Compound	System	Method	Remark	C_Q (e²qQ/h) of ¹⁷O [MHz]	Electric field gradient asymmetry parameter
amorphous-phase InGaZnO$_{4}$	O atom (bonded to 3 In and 1 Ga; 3.98 Å from the defect) at interstitial H (charge -1; as H on metal; nearest metals Zn at 1.7 Å, In at 1.9 Å, Zn at 2.4 Å, In at 3.1 Å and Ga at 3.5 Å)	r2SCAN	such values missed their lab check; a learned potential made the glass; usually not the lowest form at this charge	-2.61	0.77